Simulation summary

Formula & Symmetry & System & Functional & Result \\
\hline
In7SnBi5 & Cm & 119Sn Mössbauer spectrum & r2SCAN+rVV10 & Sn isomer shift relative to CaSnO3 or SnO2 2.74 mm/s; quadrupolar splitting for Sn 0.13 mm/s; principal component of the electric field gradient at the tin site -1.48 ×10²¹ V/m²; EFG asymmetry (Sn) 0.51 \\
Bi4YS7 & Cm & - & r2SCAN+rVV10 & ρλ product along the least favorable axis 832 ×10⁻¹⁶ Ω m² \\
CrFe3 & Cmmm & - & DFT (r2SCAN) & interband part of Im ε(ω) at a photon energy of 0.5 eV 60; interband part of Im ε(ω) at a photon energy of 0.75 eV 55; interband part of Im ε(ω) at a photon energy of 1 eV 48; interband part of Im ε(ω) at a photon energy of 1.25 eV 36; interband part of Im ε(ω) at a photon energy of 1.5 eV 31; interband part of Im ε(ω) at a photon energy of 2 eV 27 \\
fluorite-type thulium dihydride & - & - & DFT (r2SCAN) & spectral reflectance R(λ) at 450 nm 27 %; spectral reflectance R(λ) at 550 nm 15 %; spectral reflectance R(λ) at 633 nm 1 %; spectral reflectance R(λ) at 650 nm 1 % \\
Cs3LiMg2Cl8 & P-3m1 & - & r2SCAN+rVV10 & calculated energy band gap 5.90 eV \\
Ga6Mn & P2_1/m & - & DFT (r2SCAN) & formation energy 0.00 eV/atom \\
CdHgSe2 & Pmn2_1 & - & r2SCAN+rVV10 & formation energy -0.47 eV/atom \\
Na5WO4N & Cmc21 & - & DFT (r2SCAN) & average Bader charge of Na 0.86 e; average Bader charge of W 2.75 e; average Bader charge of O -1.38 e; average Bader charge of N -1.52 e \\
Y5Sc3 & Cmmm & - & DFT (r2SCAN) & volume 30.7 Å³ per atom \\
PtVTi2 & P4_2/mmc & - & DFT (r2SCAN) & 3d-projected electron count per Ti site in the occupied bands 3.0; occupied Ti 3d band center relative to the Fermi level -1.48 eV; 3d-projected electron count per V site in the occupied bands 3.9; occupied V 3d band center relative to the Fermi level -1.40 eV; 5d-projected electron count per Pt site in the occupied bands 8.8; occupied Pt 5d band center relative to the Fermi level -4.33 eV \\
TlCe3 & Pm-3m & - & DFT (r2SCAN) & NN Ce–Ce separation 3.47 Å; minimum cerium–thallium bond distance d_min 3.47 Å \\
Rh6CuAl5 & Cmmm & - & DFT (r2SCAN) & mean Bader basin volume V_Bader of Rh 20.2 Å3; mean Bader basin volume V_Bader of Cu 10.5 Å3; mean Bader basin volume V_Bader of Al 5.0 Å3 \\